Computed values

Compound; Symmetry; Theory; Theoretical band gap [eV]
Ra2UTiO6; I4/mmm; HSE; 2.24
Cs2SnI3Cl; Immm; HSE; 1.37
Li3Y3VS8; R-3m; HSE; 1.64
CsInH; R-3m; HSE; 0.00